{"formula": "AgPuO4", "sg": "Cmmm", "xc": "DFT (r2SCAN)", "energy of formation [eV/atom]": -1.80}
{"formula": "CeAg₂CuCl₈", "sg": "#2", "xc": "r2SCAN+U+rVV10", "energy of formation [eV/atom]": -1.28}